{"compound": "Ni4PdCo", "space_group": "P3m1, #156", "system": "-1.2% strain applied along the [11-20] axis", "method": "r2SCAN", "mean lateral strain ε_lat [%]": 0.356}